Calculated properties

amorphous SiOCN (hydrogen content 11 at.%, cell composition Si40O40N18C10H14), reaction Si-C + H2 → Si-H + H-C of one molecule with one Si-C bond, at one 1.93 Å bond picked as typical, with the attacked Si bonded to 1 O, 1 N and 2 C, and the leaving C to 4 Si at angles of 102°, 107° and 113° to the bond; r²SCAN+rVV10 (remark: the glass is a bond-switching model; other bonds change too); ZPE correction to the barrier measured from the separated reactants (free gas and empty glass) 0.16 eV
amorphous multicomponent oxide with In, Ga and Zn cations in a mole ratio of 1:3:2, Zn atom (neighbours O at 1.93, 1.97, 1.98 and 2.00 Å; nearest metal Ga at 2.68 Å), no defects, quench #7; r²SCAN (remark: not checked against measurements; a learned potential made the glass); initial-state Zn 1s core-level binding energy shift relative to the Zn average in the defect-free film -0.30 eV
methylated amorphous SiO2 with 2.8 Si-CH3/nm² and 1.4 OH/nm² (model of SiOCH), reaction O-H* + SiMe3(OMe) → O-SiMe3* + MeOH (SiMe3(OMe) = methoxytrimethylsilane), cell footprint 1.45 nm², gas pressure set to 10 Pa; transition-state theory on HSE06-D3(BJ)//r²SCAN+rVV10 (remark: r2SCAN+rVV10 missed its lab check on sticking probabilities; one patch of a glass that a learned potential made; the slab may have a lower form); base-10 logarithm of the per-site net rate in s⁻¹ at 150 °C, assuming no competing reactions -9.1; base-10 logarithm of the per-site net rate in s⁻¹ at 250 °C, assuming no competing reactions -7.8; base-10 logarithm of the per-site net rate in s⁻¹ at 350 °C, assuming no competing reactions -6.9; base-10 logarithm of the per-site net rate in s⁻¹ at 450 °C, assuming no competing reactions -6.3
initially bare Cu(111), after adsorbing 18.2 O per nm², 0.66 nm² cell; r²SCAN+rVV10 (remark: a rebuilt layer, which a real surface needn't reach; from a provisional projection; r2SCAN+rVV10's magnetism here may be an artefact); ⟨ICOHP⟩ of intact Cu–Cu back bonds prior to surface modification (lifted surface Cu bearing 2 added O) -0.92 eV; ⟨ICOHP⟩ of intact backbonds to Cu after modification (lifted surface Cu bound to 2 added O) -0.38 eV
O3 adsorbed at the bare (001) face of monoclinic HfO2, 0.95 intact molecules per nm²; RPBE-D3//r²SCAN+rVV10 (remark: the surface is metastable, as it has a lower form; at best metastable, as a reacted form is lower in r2SCAN+rVV10; a bond of the surface opens); adsorption energy (negative if bound) -0.94 eV
Mo(PF2)_ads on molybdenum (110); RPBE//rev-vdW-DF2 (remark: the same calculation in rev-vdW-DF2 missed its lab check; some starts fell apart, so it may be short-lived); formation energy referenced to solid Mo and gas-phase HF, PH3 and H2 -0.84 eV
anatase TiO2(001) hydroxylated to 4.7 terminal OH groups/nm², C atom (in C4H12N2Ti; bonded to 3 H and N; one of 4 alike) of the adsorbed product of the step O-H* + O-Ti(NMe2)3* → (O)2Ti(NMe2)2* + HNMe2 (earlier: Ti(NMe2)4 binds at O-H and loses NMe2 as HNMe2), 0.78 nm⁻² coverage; PBEsol ΔSCF on r²SCAN+rVV10 geometries (remark: not checked against measurements; the real surface's full reconstruction is left out; the product may have lower forms); ΔBE(C 1s) vs. C bonded to 3 H and N in Ti(NMe2)4(g) 0.07 eV
the aqueous equilibrium [Fe(H2O)6]²⁺ + NH2OH ⇌ [Fe(NH2OH)(H2O)5]²⁺ + H2O, ligand, in any protonation state: hydroxylamine; PBE0-D3(BJ)/SMD//B3LYP-D4 with no outer waters (remark: the same calculation in ωB97M-V/SMD missed its lab check; the method's mean absolute error on like measurements is 8.8 log units); log10 of the stability constant at 25 °C 2.0
the Σ29 (520)[001] symmetric tilt grain boundary in CsCl-type NiAl; r²SCAN + Landauer transport (remark: this method missed its lab check on pure metals' clean boundaries); specific resistance (resistance × area) 0.822 fΩ m²; average electron reflection coefficient 45.3 %; G/A (Landauer) 0.5512 ×10¹⁵ S/m²
CuAl2 [I4/mcm], free-standing 1.41 nm thick (110) film, 13-layer slab, Al-terminated on both sides, outermost Al–Al interlayer spacing 1.35 Å before relaxation, transport along [1-1-1] at 300 K; r²SCAN (remark: not checked against measurements); ballistic conductance per unit width G/W 14.1 G₀/nm; ballistic Landauer conductance per cross-sectional area G/A 0.776 ×10¹⁵ S/m²; bulk-normalized ballistic conductance per area 0.812; (σ/τ)/(σ/τ)_bulk at equal constant τ 0.646
gaseous Ir(MeCp)(CO)2⁺, doublet, cation of: dicarbonyl(methylcyclopentadienyl)iridium; ωB97X-D3(BJ); Hirshfeld partial charge on iridium 0.21 e; methylcyclopentadienyl ligand charge (Hirshfeld) 0.50 e; net charge on each carbonyl ligand from Hirshfeld population analysis 0.14 e; unpaired spin population on iridium from Hirshfeld analysis 0.50; Hirshfeld spin population on the MeCp ligand 0.31; ρ_spin per CO ligand (Hirshfeld) 0.09
planar-constrained hexagonal h-AlN with 33.3% of the cations replaced by Lu, +2% biaxial strain relative to the wurtzite phase's (0001) plane, one Al32Lu16N48 SQS cell; HSE06 on r²SCAN+rVV10 geometries (remark: not checked against measurements); energy difference from the wurtzite film, E − E_film(wurtzite) 219.6 meV per formula unit
t-phase ZrO2 (P42/nmc) with 3.12% Zn (cation-site basis) and 1.56% compensating O vacancies (O-site basis), Zr31ZnO63 SQS supercell, one configuration, matched to the polar phase's (111) plane at +2% biaxial strain, own lowest-energy orientation; r²SCAN+rVV10 (remark: the tetragonal cell is distorted, and is tetragonal only on average); ECN(Zn) 3.9; mean interatomic distance from Zn to its bonded neighbors 1.982 Å; ECN(Zr) 6.4; mean interatomic distance from Zr to its bonded neighbors 2.143 Å; ECN(O) 3.2; mean interatomic distance from O to its bonded neighbors 2.140 Å
antipolar o-Hf0.5Zr0.5O2 (211) film (Pbca, freestanding, 5 cation layers thick), 8 H2O adsorbed on each side of the slab per 90 Å² cell, Hf and Zr on alternating planes, indexed to a 10.0 × 5.2 × 5.1 Å bulk cell; r²SCAN+rVV10 (remark: not checked against measurements; some molecules are loosely bound and turn easily; sensitive to the arrangement of H); average Bader charge of H2O bonded to 1 cation on the surface with the higher vacuum level 0.00 e
amorphous InGaZnO4 with 6.9 OH per nm², reaction O-H* + HfCl4 → O-HfCl3* + HCl at a full inhibitor layer of (dimethylamino)trimethylsilane (bound by SiMe3(NMe2) + H* → SiC3H9* + C2H7N; 3.4 per nm²), 1.16 nm² cell; rev-vdW-DF2//r²SCAN+rVV10 (remark: not checked against measurements; from a constrained structure, not a true saddle; one patch of a glass that a learned potential made; the slab has a lower form; the true top may be higher); apparent activation energy relative to the separated reactants 1.43 eV; activation barrier relative to the adsorbed state 1.75 eV; ΔETS, inhibited minus uninhibited surface, each at its best site 2.87 eV
a-Si3N4 with 4.3 NH2/nm² and 4.3 NH/nm², reaction N-H* + TaCl5 → N-TaCl4* + HCl, 1.16 nm² periodic slab model; ωB97M-V//r²SCAN+rVV10 (remark: not checked against measurements; its edge-sharing tetrahedra may be unusually reactive; one patch of a glass that a learned potential made; the slab has a lower form); overall reaction energy, separated reactants to separated products -0.97 eV
SiH2F* → SiH2* + F* on the Si-terminated TaSi2(10-12) surface; rev-vdW-DF2 (remark: the surface itself rearranges); breaking F-Si bond distance at the TS 1.79 Å; magnitude of the imaginary vibrational wavenumber at the saddle point, slab kept rigid 52 cm-1; Q_ads^TS (Bader, net) -0.71 e; ZPE difference between transition state and initial state -0.02 eV
Ru(0001)-(2×2) with 0.25 ML of O in hcp sites, C atom (bonded to 3 H and C; one of 3 alike) of intact adsorbed tBuOH, 0.99 nm⁻² coverage; r²SCAN ΔSCF on r²SCAN+rVV10 geometries (remark: not checked against measurements; the hole is probably overscreened in this small cell); core-level C 1s binding-energy shift (relative to C bonded to 3 H and C in gaseous tBuOH, after adding the adsorbate-free surface's work function) -0.51 eV; final-state (screening) part of the C 1s shift (relative to C bonded to 3 H and C in gaseous tBuOH, after adding the adsorbate-free surface's work function) -1.57 eV
defect complex of an oxygen vacancy and an added nitrogen atom near the a-SiO2/a-InGaZnO4 heterointerface (model 2), distance from interface 1 into the amorphous InGaZnO4: 1.2 Å; HISS (remark: one site in one model; shallow levels aren't counted); most stable defect charge state with the Fermi energy at the amorphous InGaZnO4 valence-band edge 3 e; q at EF = E_CBM of amorphous InGaZnO4 0.00 e
SiH3SiH on Si-terminated tetragonal WSi2(112); r²SCAN+rVV10//rev-vdW-DF2 (remark: the same calculation in rev-vdW-DF2 missed its lab check); E_form using SiH4 gas and H2 gas as references -0.91 eV
OH-terminated amorphous Ta2O5 (4.7 OH nm⁻²), reaction [C6H5N]H* + Hf(NMe2)4 → [C6H5N]Hf(NMe2)3* + HNMe2 (Hf(NMe2)4 = tetrakis(dimethylamido)hafnium) at a full inhibitor layer of aniline (bound by aniline + OH* → C6H6N* + H2O; 3.9 per nm²), 1.27 nm² periodic slab model; r²SCAN+rVV10 (remark: not checked against measurements; one patch of a glass that a learned potential made; the slab has a lower form); overall reaction energy, separated reactants to separated products 0.31 eV
fluorinated wz-ZnO(10-10), 11.9 F nm⁻², reaction Zn* + 2 F* + 2 Hhfac(g) → Zn vacancy + Zn(hfac)2(g) + 2 HF(g) at a top Zn atom (originally bonded to 4 F and 1 O), in-plane supercell area: 1.34 nm2; rev-vdW-DF2//r²SCAN+rVV10 (remark: r2SCAN+rVV10 missed its lab check on which materials etch; a structure isn't fully relaxed; the surface is metastable, as it has a lower form); net reaction energy per atom removed 1.21 eV
diamond cubic Si [Fd-3m], Te-vacancy complex (TeSi–VSi), charge +1, spin 1/2, about Cs symmetry, nucleus: Si with 4 Si at 2.35 to 2.36 Å, 5.9 Å from the atom with the most spin; PBEsol on HSE06 geometries; Voronoi atomic spin population ρ 0.015 electrons
non-crystalline In-Zn oxide of metal composition In:Zn = 1:3, O atom (neighbours In at 2.04 Å (which has 5 O), Zn at 2.04 Å (4 O), Zn at 2.05 Å (5 O), Zn at 2.43 Å (5 O), Zn at 2.45 Å (5 O)), defect-free, melt-quenched sample 2, broadened by 1 eV, energy scale aligned to the experimental peak of ZnO; r²SCAN with a full core hole (remark: not checked against measurements; a learned potential made the glass); absorption cross-section at the only O K-edge peak 1.00 Mb
O vacancy in the vicinity of the a-SiO2/a-Al2O3 interface, distance to interface 2 = 1.4 Å, in a-SiO2, nearest neighbors 1 × Al, 1 × Si; r²SCAN (remark: one site in one model; not converged with the cell's size; the same calculation in HSE06 missed its lab check); Fermi level above the amorphous Al2O3 VBM at which charge states +2 and 0 have equal formation energy 2.24 eV
H3PO4-facilitated splitting of the Si–N linkage of Si(NH2)2F-NHSiH3 (a molecular model of silicon nitride) by water in aqueous media, associative attack at 1 molar etchant, with 3 more water molecules included explicitly; ωB97M-V/C-PCM//B3LYP-D4 (remark: this method missed its lab check); Gibbs energy change ΔG for forming the prereaction complex from the separated reactants at 25 °C 20.3 kJ mol⁻¹; G_rel of the 1st TS (forming Si–O bond, 25 °C, zero at separated reactants) 28.5 kJ mol⁻¹; ΔG for forming the first intermediate, an adduct, from the separate reactants at 25 °C -9.2 kJ mol⁻¹; Gibbs free energy change from the isolated reactants to the second transition state (involving 2 H transfers) at 25 °C 8.9 kJ mol⁻¹; Gibbs energy ΔG of the 2nd intermediate (addition complex) relative to the infinitely separated reactants at 25 °C -49.5 kJ mol⁻¹; ΔG‡ for Si-O bond formation via TS3 measured from the separated reactants at 25 °C -24.7 kJ mol⁻¹
reaction [Fe(OH)3(H2O)3] ⇌ [Fe(OH)4]⁻ + 2 H2O + H⁺ in aqueous solution; PBE0-D3(BJ)/SMD//B3LYP-D4 with no outer waters and a literature proton hydration energy (remark: the same calculation in ωB97M-V/SMD missed its lab check; the method's mean absolute error on like measurements is 4.1 log units); pKa value at 25 °C 2.0
gaseous NbBr4, name: niobium tetrabromide; binary-encounter-Bethe (BEB) theory on Hartree-Fock orbitals with an ωB97M-V threshold (remark: not checked against measurements; its ionization threshold is unsure; Hartree-Fock's electronic state may differ from DFT's); electron-impact ionization rate constant (Maxwellian EEDF, Te = 2 eV) 5.4e-16 m³/s; electron-impact ionization rate constant (Maxwellian EEDF, Te = 3 eV) 4.4e-15 m³/s; electron-impact ionization rate constant (Maxwellian EEDF, Te = 5 eV) 2.9e-14 m³/s; electron-impact ionization rate constant (Maxwellian EEDF, Te = 10 eV) 1.4e-13 m³/s
non-crystalline Ga-Zn oxide of metal composition Ga:Zn = 1:2, O atom (of a hydroxyl; neighbours Zn at 1.97 Å (which has 4 O), Zn at 2.01 Å (5 O), Zn at 2.05 Å (4 O); H at 0.980 Å; 0.98 Å from the defect) at interstitial H (charge +1; as a hydroxyl; nearest metals Zn at 2.3 Å, Zn at 2.4 Å, Ga at 2.5 Å, Zn at 2.5 Å and Zn at 2.6 Å); HSE06 on r²SCAN geometries (remark: such values missed their lab check; a learned potential made the glass); ¹⁷O C_Q -5.04 MHz; electric field gradient asymmetry parameter 0.15
product complex of the gas-phase silylation ScCp2Cl + SiH4 → Sc(SiH3)Cp2 + HCl, singlet spin state; ωB97X-D3(BJ); r_Sc–Cl (bond cleaved in the reaction) 2.78 Å; Mayer bond order (MBO) of the Sc–Cl bond cleaved during the reaction 0.39; r_H–Si (bond cleaved in the reaction) 2.39 Å; Mayer bond order (MBO) of the H–Si bond cleaved during the reaction 0.06; scandium–silicon distance for the bond that the reaction forms 2.71 Å; Mayer bond index of the Sc-Si bond that the reaction creates 0.81
Li2AuGa [F-43m]; HSE06 (remark: not checked against measurements); combined area of the spin-up and spin-down Fermi surfaces 34.4 Å⁻²; average Fermi velocity 12.5 ×10⁵ m/s; g(EF), electronic density of states per atom at the Fermi level 0.258 states/(eV atom)
amorphous In-Ga-Zn oxide (In:Ga:Zn = 2:1:1), O atom (bonded to 2 In and 1 Ga at 1.87 to 2.14 Å), defect-free, quenched sample 6; LAK on r²SCAN geometries (remark: such values missed their lab check; a learned potential made the glass); ¹⁷O C_Q 4.67 MHz